Boltzmann equation in r²SCAN+U run on orthorhombic perovskite MnNaF3, temperature: 300 finished: mean relative phonon linewidth at 300 K (BTE, r2SCAN+U) = 16.7 %